First-principles data

Within DFT-r2SCAN, a two-dimensional structure of Bi$_2$Sb$_2$Se$_3$Te$_3$ is found to have an ionization potential (IP) of 5.48 eV.
Within PBE+D4, the (11-20) surface of NaAuTe in P63/mmc (7.1 Å film) is found to have an ionization potential (IP) of 4.99 eV.
Within r2SCAN+D3(BJ), a two-dimensional structure of rhombohedral InSbSeTe$_2$ in #160 (1-layer slab) (remark: doubtful) is found to have an ionization potential (IP) of 5.58 eV.
Within PBE+D4, a (11$\bar{2}$0) slab of rhombohedral AlInCTe in #160 (3.6 Å thick film) is found to have an ionization potential (IP) of 5.00 eV.
Within BLYP, the (100) surface of ZrO2 in Pca21 (10.6 Å film) is found to have an ionization potential (IP) of 6.95 eV.
A (100) film of RbGaF4 (about 7 Å thick (on the ordered crystal's own axes), with Br for the outermost F) was studied in DFT-PBE, where its ionization potential (IP) equals 6.99 eV.
A (110) slab of monoclinic InTe in #12 (8.3 Å thick film) was studied in DFT-PBEsol, where its ionization potential (IP) equals 5.19 eV.
Within PBE0@PBE, the (010) surface of Si2GeN4 in P21/m (5.9 Å film) is found to have an ionization potential (IP) of 7.38 eV.